{"formula": "the gas-phase dissociation NbF5(NH3) → NbF4(NH3) + F", "xc": "PBE0-D3(BJ)//ωB97X-D3(BJ)", "remark": "not checked against measurements", "BDE(0 K) [eV]": 5.32}
{"formula": "amorphous InGaZnO4 cooled from the melt at 3 K/ps", "case": "O atom (bonded to 1 In, 1 Ga and 1 Zn at 1.80 to 2.16 Å), quenched structure 1, no defects", "xc": "r2SCAN", "remark": "such values missed their lab check; a learned potential made the glass", "¹⁷O quadrupolar coupling constant C_Q [MHz]": 4.69, "η_Q": 0.69}
{"formula": "(001) face of silicon (2×1 structure, rest of the surface covered with H)", "case": "band of the Si-Cl stretch of Cl bonded to Si (2 modes per cell) at the reacting site after the step SiH2Cl2(g) → SiH2Cl* + Cl* (at the two atoms of one dimer (bare Si and bare Sn)), lateral cell size 2.4 nm²", "xc": "rev-vdW-DF2", "remark": "the product may have lower forms", "intensity-weighted average harmonic wavenumber [cm-1]": 511}
{"formula": "Hg2Cs", "sg": "Imma, No. 74", "case": "r2SCAN-relaxed structure, a < b < c", "xc": "PBEsol", "⟨v_F⟩ [×10⁵ m/s]": 4.68}
{"formula": "InAs (F-43m) with P on 6.25% of the As sites (1.1×10²¹ cm⁻³)", "case": "periodic array of neutral dopants, at the undoped r2SCAN+rVV10 lattice, no spin-orbit coupling", "xc": "r2SCAN", "remark": "not checked against measurements", "conduction band velocity renormalization v/v_undoped at the nominal Fermi level for one electron per dopant (corrected for Brillouin-zone folding)": 1, "spectral weight retained by the unfolded CB at the energy that one electron per dopant would fill it to [%]": 100, "projection of the conduction band onto P atoms at the Fermi energy for one electron per dopant atom [%]": 3.2, "projected weight of the undoped conduction band on the atom to be replaced, at the level one electron per dopant would reach [%]": 2.8}
{"formula": "the gas-phase reaction Sb(NCO)3 → Sb(NCO)2 + NCO", "xc": "r2SCAN-D4//PBE0-D3(BJ)", "remark": "not checked against measurements", "reaction enthalpy for bond cleavage at 298 K [kJ mol⁻¹]": 319.9}
{"formula": "gas-phase reaction Ca(C5Me5)2 → Ca(C5Me5) + C5Me5", "xc": "a collision-limit estimate on ωB97M-V//PBE0-D3(BJ)", "remark": "not checked against measurements", "maximum possible log10 k∞ at 200 °C, k∞ in s⁻¹": -18.4, "maximum possible log10 k∞ at 300 °C, k∞ in s⁻¹": -11.5, "maximum possible log10 k∞ at 400 °C, k∞ in s⁻¹": -6.6}
{"formula": "indium antimonide", "case": "interstitial molybdenum (Mo_i)", "xc": "DD-RSH-CAM", "remark": "a lower state may be missing; a further charge may be stable; this method missed its lab check", "upper limit of the stable charge-state range [e]": 1, "lowest thermodynamically stable charge state [e]": 0.00}
{"formula": "gas-phase reaction AlH2Br → AlBr + H2", "xc": "r2SCAN+rVV10//PBE0-D3(BJ)", "remark": "not checked against measurements", "heat of reaction, ΔH, at 298 K [kJ mol⁻¹]": 79.3}
{"formula": "amorphous In-Ga-Zn-O (In:Ga:Zn = 2:3:1)", "case": "In atom (bonded to 5 O and 1 H; to 5 O without the defect; 2.06 Å from the defect) at interstitial H (charge -1; as H on metal; nearest metals In at 1.8 Å, In at 2.1 Å, Ga at 2.9 Å, In at 3.0 Å and Ga at 3.4 Å)", "xc": "r2SCAN", "remark": "not checked against measurements; a learned potential made the glass; usually not the lowest form at this charge; without the cell's charged background, about 0.2 eV higher per unit of positive charge; with the core hole its sign may differ", "initial-state chemical shift of the In 1s binding energy from its mean in the defect-free film [eV]": 0.00, "change in the atom's initial-state In 1s binding energy on introducing the defect [eV]": -0.10}
{"formula": "gaseous ZrF(NMe2)", "case": "name: (dimethylamido)fluorozirconium", "xc": "binary-encounter-Bethe (BEB) theory on Hartree-Fock orbitals with an ωB97M-V threshold", "remark": "not checked against measurements; Hartree-Fock's electronic state may differ from DFT's; a ground state's spin is unsure", "peak electron-impact total ionization cross section (TICS) [Å²]": 13.4, "electron energy at the ionization cross section maximum [eV]": 76}
{"formula": "the reaction SiCH3* → CH3* + Si* on Mo(110) precovered with 12.5 C per nm²", "case": "1.12 nm² cell", "xc": "rev-vdW-DF2", "remark": "the layer has a lower arrangement that the search missed; the barrier may be too high, as the path starts above the reactants' lowest state; the surface itself rearranges; counts from the reactant's rearranged layer; the top may be too high, as its layer is in a higher form than the reactant's; may include a further rebuilding of the surface; the barrier may be too low, as DFT didn't follow the whole path", "C–Si distance in the transition state, breaking bond [angstrom]": 2.46, "magnitude of the TS imaginary frequency with the slab atoms held fixed [cm-1]": 207, "net adsorbate charge at the transition state from Bader analysis [e]": -0.68, "ZPVE correction to the forward barrier height [eV]": -0.04}
{"formula": "the gas-phase dissociative ionization e⁻ + CF3CF=CH2 → CF3 + CH2=CF⁺ + 2 e⁻", "case": "parent molecule: 2,3,3,3-tetrafluoropropene", "xc": "r2SCAN-D4//ωB97X-D3(BJ)", "minimum energy thermochemically required for the reaction at 0 K [eV]": 13.09}
{"formula": "antipolar orthorhombic (Pbca) HfO2", "case": "clamped to the polar phase's (001) plane at +3% biaxial strain, in its own lowest orientation", "xc": "HSE06 on r2SCAN+rVV10 geometries", "remark": "not checked against measurements", "offset of the highest occupied level from that of the polar Pca2_1 film, aligned at the anions [eV]": -0.04, "conduction-band offset relative to the polar Pca21 film (anion-aligned) [eV]": -0.37}
{"formula": "amorphous Ga2O3", "case": "Ga atom (bonded to 5 O; to 4 O without the defect; 3.53 Å from the defect) at an O vacancy (charge +2; the missing O was bonded to 3 Ga; nearest metals Ga at 2.6 Å, Ga at 2.8 Å, Ga at 2.8 Å, Ga at 3.0 Å and Ga at 3.2 Å)", "xc": "r2SCAN", "remark": "not checked against measurements; a learned potential made the glass; without the cell's charged background, about 0.2 eV higher per unit of positive charge; with the core hole its sign may differ", "initial-state chemical shift of the Ga 1s binding energy from its mean in the defect-free film [eV]": -0.08, "change in the atom's initial-state Ga 1s binding energy on introducing the defect [eV]": 0.06}
{"formula": "clean Si(001)-2×1, with one As atom in the nearest like top site that isn't bonded to the site", "case": "reaction PH3(g) → PH2* + H* (dissociative adsorption) at the two atoms of one dimer (bare Si and bare Si), 2.36 nm² cell", "xc": "rev-vdW-DF2//r2SCAN+rVV10", "remark": "not checked against measurements; the adsorbed state is at another site", "binding energy before reaction (negative if bound) [eV]": -1.15}
{"formula": "reaction Ru(dmbd)* → Ru(CH3C(CH)C(CH2)CH3)* + H* on Ru/Si-terminated CsCl-type RuSi(110)", "case": "dmbd: 2,3-dimethylbutadiene", "xc": "RPBE//rev-vdW-DF2", "remark": "this method puts whole depositions too far uphill", "ΔE_r (each adsorbed species calculated separately) [eV]": 0.80}
{"formula": "a-Al2O3 slab with 7.2 surface OH per nm²", "case": "reaction O-[C3H9Si]* + GaMe3 → O-GaMe2* + [C3H9Si]Me (GaMe3 = trimethylgallium) at a full inhibitor layer of (dimethylamino)trimethylsilane (bound by SiMe3(NMe2) + H* → SiC3H9* + C2H7N; 2.7 per nm²), lateral cell area: 1.11 nm²", "xc": "optB88-vdW//r2SCAN+rVV10", "remark": "not checked against measurements; one patch of a glass that a learned potential made; the slab has a lower form", "transition-state level, with the zero of energy at the separated reactants [eV]": 1.21, "activation barrier relative to the adsorbed state [eV]": 1.97, "final-state energy with products adsorbed, relative to reactants at infinite separation [eV]": -0.30, "overall reaction energy, separated reactants to separated products [eV]": 0.44}
{"formula": "reaction CO* → C* + O* on Si-terminated CoSi2(111) precovered with 16.1 Si per nm²", "case": "simulation cell of 1.12 nm² in the surface plane", "xc": "r2SCAN+rVV10//rev-vdW-DF2", "remark": "the same calculation in rev-vdW-DF2 missed its lab check on clean surfaces' barriers", "intrinsic activation energy of the surface step, from the adsorbed reactant [eV]": 1.65, "apparent activation energy relative to the gas-phase reactant [eV]": 1.33, "coverage-induced shift of the transition-state energy from its clean-surface value, both relative to the gas phase [eV]": 0.80}
{"formula": "an isolated pair of neutral Ru and I atoms", "case": "lowest electronic state found", "xc": "scalar-relativistic r2SCAN", "highest occupied one-electron energy level at an internuclear separation of 2.4 Å [eV]": -4.80}
{"formula": "interstitial W in amorphous Ta40W35Si25", "case": "starting positions at the largest voids, after relaxation, mean over sites", "xc": "r2SCAN", "remark": "this method missed its lab check; a learned potential made the glass; some hops end in hardly any well; other atoms move most in some hops; the glass settled further at some sites; single hops understate the barrier to diffusion", "lowest single-hop migration barrier [eV]": 1.26, "insertion energy at the transition state of the easiest hop, with respect to bulk W [eV]": 2.73}
{"formula": "[CdF2(OH)(H2O)]⁻ in aqueous solution", "case": "distorted tetrahedral, singlet", "xc": "ωB97M-V/SMD//B3LYP-D4 with no outer waters", "E(HOMO) [eV]": -10.113, "LUMO energy level (E_LUMO, potentially a diffuse state) [eV]": 0.557, "solvation free energy (continuum model) [kJ mol⁻¹]": -337.9, "magnitude of the dipole moment with the center of mass as origin [D]": 8.26}
{"formula": "an isolated pair of neutral Li and Ba atoms", "case": "lowest electronic state found, relative to the separate atoms", "xc": "scalar-relativistic MP2", "remark": "not checked against measurements", "interaction potential at an internuclear distance of 0.35 Å [eV]": 971.0, "interaction potential at an internuclear distance of 0.4 Å [eV]": 707.3, "interaction potential at an internuclear distance of 0.45 Å [eV]": 531.1, "interaction potential at an internuclear distance of 0.6 Å [eV]": 246.1, "interaction potential at an internuclear distance of 0.7 Å [eV]": 153.7, "interaction potential at an internuclear distance of 0.8 Å [eV]": 100.4}
{"formula": "iridium", "sg": "Fm-3m, No. 225", "case": "bound vacancy–fluorine pair, F adjacent to 9 Ir", "xc": "r2SCAN+rVV10 on rescaled r2SCAN geometries", "remark": "not checked against measurements", "ZPE-uncorrected E_bind(F_i–vacancy) with attraction taken as positive [eV]": 4.13, "zero-point-corrected vacancy binding energy E_bind of interstitial F (ZPE from r2SCAN, positive when binding is favorable) [eV]": 4.18}
{"formula": "gas-phase reaction PMe2F → PMe2 + F", "xc": "a collision-limit estimate on ωB97M-V//PBE0-D3(BJ)", "remark": "not checked against measurements", "maximum possible log10 k∞ at 200 °C, k∞ in s⁻¹": -38.5, "maximum possible log10 k∞ at 300 °C, k∞ in s⁻¹": -28.8, "maximum possible log10 k∞ at 400 °C, k∞ in s⁻¹": -22.0}
{"formula": "rock-salt tantalum carbide", "sg": "Fm-3m, No. 225", "case": "boron interstitial migration, path: the lowest for long-range travel", "xc": "r2SCAN", "remark": "a rival form or path lies close; not checked against measurements", "migration volume (positive if pressure raises the barrier) [Å^3]": 2.8, "dE_m/dε for in-plane biaxial strain, (001) plane (ε > 0 in tension, min. over orientations) [meV/%]": -231, "dE_m/dε for in-plane biaxial strain, (001) plane (ε > 0 in tension, max. over orientations) [meV/%]": -27, "min. dE_m/dε over orientations (uniaxial stress ∥ [100], tensile ε > 0) [meV/%]": -98, "upper limit over orientations of the slope of hopping barrier versus tensile strain, uniaxial loading along [100] [meV/%]": 75}
{"formula": "gaseous SiMe2(nBu)", "case": "name: butyldimethylsilicon", "xc": "PBE0-D3(BJ)//ωB97X-D3(BJ)", "remark": "not checked against measurements", "vertical IP [eV]": 7.05, "adiabatic ionization potential [eV]": 5.74, "electron affinity (vertical) [eV]": 0.18, "anion vertical detachment energy [eV]": 1.34}
{"formula": "Ti-substituted ZrO2 with the tetragonal P42/nmc structure and an Ti cation fraction of 6.25%", "case": "-1% biaxial strain relative to the polar phase's (111) plane, lowest-energy orientation for this phase, one Zr30Ti2O64 SQS cell", "xc": "LDA", "remark": "the same calculation in r2SCAN+rVV10 missed its lab check", "ΔE relative to the polar Pca2_1 film [meV per formula unit]": 3.4}
{"formula": "monoclinic ZrO2(-111), hydroxylated (4.5 bridging OH per nm²)", "case": "reaction BuSH → SBu* + H* (by S-H scission; BuSH = butanethiol), lateral cell area: 1.33 nm²", "xc": "ωB97M-V//r2SCAN+rVV10", "remark": "not checked against measurements", "energy of the adsorbed products relative to the separated reactants, with surface annealing [eV]": -1.31}
{"formula": "hydrolysis of the Si–Si bond in the SiGe cluster model SiH2(OH)-Si(GeH3)3 in aqueous solution", "case": "microsolvated by 3 additional waters, in pure water, associative channel, not the lowest located", "xc": "ωB97M-V/C-PCM//B3LYP-D4", "remark": "this method missed its lab check", "maximum Gibbs energy rise from the reactants or any minimum to a later transition state at 25 °C [kJ mol⁻¹]": 104.9}
{"formula": "Be-substituted GaN (P63mc, Ga-site dopant fraction 1.39%, dopant density 6.1×10²⁰ cm⁻³)", "case": "non-SOC calculation, ordered array of neutral impurities, host at its undoped r2SCAN lattice constants", "xc": "r2SCAN", "remark": "not checked against measurements", "number of free holes contributed by each dopant atom": 1}
{"formula": "layer of SiO2 on top of Si3N4", "case": "O atom (bonded to 2 Si at 1.65 to 1.67 Å with an angle of 140°; 2.4 Å from the defect's centre; 2.7 Å into the amorphous SiO2 from the interface) at an O vacancy (charge 0; 4.0 Å into the amorphous SiO2 from the interface) in a stack", "xc": "HSE06 ΔSCF", "remark": "atoms' shifts narrowly missed their lab check; one small model of the interface", "defect-induced shift in the O 1s binding energy of the same atom [eV]": -0.26}